Computed values

BPSe4 (space group No. 82) by BLYP → average volume per atom 26.4 Å³ per atom
In3AlN4 (space group P3m1) by GFN1-xTB (tight binding) → average volume per atom 16.1 Å³ per atom